tetragonal EuFe₂P₂ [I4/mmm] by DFT (r2SCAN) => number of 5d electrons per europium atom in filled states 1.8, number of 4f electrons per europium atom in filled states 6.8, normalized first moment of the occupied Eu 4f projected density of states about EF -0.32 eV, number of 3d electrons per iron atom in filled states 6.8, normalized first moment of the occupied Fe 3d projected density of states about EF -2.63 eV, number of 3p electrons per phosphorus atom in filled states 3.8
orthorhombic RhPd₃Sb₂ [Ibam] by DFT (r2SCAN) => number of 4d electrons per rhodium atom in filled states 8.5, normalized first moment of the occupied Rh 4d projected density of states about EF -2.99 eV, number of 4d electrons per palladium atom in filled states 9.4, normalized first moment of the occupied Pd 4d projected density of states about EF -3.32 eV, number of 5s electrons per antimony atom in filled states 1.6, normalized first moment of the occupied Sb 5s projected density of states about EF -10.40 eV
monoclinic YZn₁₁Al [C2/m] by DFT (r2SCAN) => number of 4d electrons per yttrium atom in filled states 3.1, normalized first moment of the occupied Y 4d projected density of states about EF -2.32 eV, number of 3d electrons per zinc atom in filled states 10, normalized first moment of the occupied Zn 3d projected density of states about EF -7.97 eV, number of 3p electrons per aluminum atom in filled states 3.5, normalized first moment of the occupied Al 3p projected density of states about EF -4.27 eV
tetragonal Hf₂NbIn [P4/mmm] by DFT (r2SCAN) => number of 5p electrons per indium atom in filled states 2.4, normalized first moment of the occupied In 5p projected density of states about EF -2.48 eV
orthorhombic Cs₂LiLuAs₂ [Ibam] by r2SCAN+rVV10 => number of 5p electrons per cesium atom in filled states 5.9, normalized first moment of the occupied Cs 5p projected density of states about the VBM -9.51 eV, number of 5d electrons per lutetium atom in filled states 2.0, number of 4f electrons per lutetium atom in filled states 14, normalized first moment of the occupied Lu 4f projected density of states about the VBM -4.32 eV, number of 4s electrons per arsenic atom in filled states 1.6
triclinic TlHg₂AlCl₄ [P1] by r2SCAN+rVV10 => number of 3p electrons per chlorine atom in filled states 5.5, normalized first moment of the occupied Cl 3p projected density of states about the VBM -4.00 eV
monoclinic Pu(HF₂)F₃ [C2/c] by r2SCAN+rVV10 => number of 6d electrons per plutonium atom in filled states 1.1, normalized first moment of the occupied Pu 6d projected density of states about the VBM -4.58 eV, number of 5f electrons per plutonium atom in filled states 4.7, normalized first moment of the occupied Pu 5f projected density of states about the VBM -1.02 eV, number of 1s electrons per hydrogen atom in filled states 0.3, normalized first moment of the occupied H 1s projected density of states about the VBM -8.30 eV
monoclinic La₃Au₂Sn₂ [C2/m] by DFT (r2SCAN) => number of 5s electrons per tin atom in filled states 1.4, normalized first moment of the occupied Sn 5s projected density of states about EF -7.25 eV, number of 5p electrons per tin atom in filled states 2.9, normalized first moment of the occupied Sn 5p projected density of states about EF -1.93 eV
trigonal MgZn₄Se₅ [P3m1] by DFT (r2SCAN) => number of 3d electrons per zinc atom in filled states 10, normalized first moment of the occupied Zn 3d projected density of states about the VBM -6.33 eV, number of 4p electrons per selenium atom in filled states 5.2, normalized first moment of the occupied Se 4p projected density of states about the VBM -2.31 eV
orthorhombic BaCaMgSb₂ [Cmc2₁] by r2SCAN+rVV10 => number of 5p electrons per barium atom in filled states 6.0, normalized first moment of the occupied Ba 5p projected density of states about the VBM -13.78 eV, number of 5s electrons per antimony atom in filled states 1.8, normalized first moment of the occupied Sb 5s projected density of states about the VBM -8.71 eV, number of 5p electrons per antimony atom in filled states 5.0, normalized first moment of the occupied Sb 5p projected density of states about the VBM -1.79 eV
monoclinic K₃Np₂ZrS₆ [C2/m] by r2SCAN+rVV10 => number of 3p electrons per sulfur atom in filled states 4.8, normalized first moment of the occupied S 3p projected density of states about EF -4.04 eV
rhombohedral Cu₅Ge₂ [R-3m] by DFT (r2SCAN) => number of 3d electrons per copper atom in filled states 9.7, normalized first moment of the occupied Cu 3d projected density of states about EF -3.44 eV, number of 4s electrons per germanium atom in filled states 1.6, normalized first moment of the occupied Ge 4s projected density of states about EF -9.39 eV, number of 4p electrons per germanium atom in filled states 3.5, normalized first moment of the occupied Ge 4p projected density of states about EF -4.03 eV